Computed values

optB88-vdW//rev-vdW-DF2 predicts that the reaction Ru(EtCp)(dmpd)* → Ru(CH3C(CH)CHC(CH2)CH3)(EtCp)* + H* on Ru(0001) (dmpd: 2,4-dimethylpentadienyl) (remark: the same calculation in rev-vdW-DF2 missed its lab check; an adsorbed state has a lower form, perhaps behind a barrier) has a barrier height from the adsorbed reactant to the transition state of 0.55 eV.